Rb2LiRhBr6 (space group P-3m1) was studied in PET-MAD-S 1.6 (machine-learned potential), where its shear modulus (Hill average) equals 5.10 GPa, its Young's modulus (Hill average) equals 13.55 GPa, its elastic constant C11 equals 29.39 GPa, its elastic constant C12 equals 9.17 GPa, its elastic constant C13 equals 3.38 GPa and its elastic constant C33 equals 28.60 GPa.